- HgGa4Sb4Te (R3m, no. 160), temperature: 300: HSE06 share of the heat-carrying phonons' scattering that is by four-phonon collisions at 300 K by the Boltzmann equation in HSE06 21.6 %, free path beyond which half of the heat is carried at 300 K by the Boltzmann equation in HSE06 37.2 nm
- TiNbAlC (P-3m1, no. 164), (10-11) surface: r2SCAN surface energy 2.33 J/m2
- LiCuIn2Se4 (I-4, no. 82): strained cells' stresses (r²SCAN) longitudinal modulus, as AMSET was given it 71 GPa
- Ca2Rh3Sb (R-3m, no. 166): r2SCAN shear modulus 50 GPa, Young's modulus 131 GPa
- Ba2AlGe2 (Ibam, no. 72), (010) surface: r2SCAN work function 2.53 eV
- lutetium carbodiimide (R-3c, no. 167): r2SCAN density 4.67 g/cm³, energy above competing phases -158 meV/atom, cohesive energy 6.39 eV/atom
- Ru2MnAl (Fm-3m, no. 225), (110) surface: r2SCAN work function 4.60 eV
- VS2Br2 (P-1, no. 2): HSE06 computed band gap 2.50 eV
- Na5Nd4Si4O16F (I-4, no. 82): r²SCAN+rVV10 bulk modulus 104 GPa
- chalcopyrite silver aluminum diselenide: G₀W₀@r²SCAN, with spin-orbit coupling where it matters, at 300 K density-of-states mass of the electrons by G0W0 0.16 mₑ
- double perovskite Ba2ZnMoO6: r²SCAN+rVV10 net magnetic moment 0.00 μB/atom
- W5Ge3 (I4/mcm): r2SCAN spin polarisation of the current, negative for the minority spin 0.00 %, lowest plasma frequency of any direction 3.45 eV, highest plasma frequency of any direction 3.57 eV, resistivity times mean free path 13.6 10⁻¹⁶ Ω m², resistivity times mean free path, along the best axis 12.9 10⁻¹⁶ Ω m², resistivity times mean free path, along the worst axis 15.2 10⁻¹⁶ Ω m²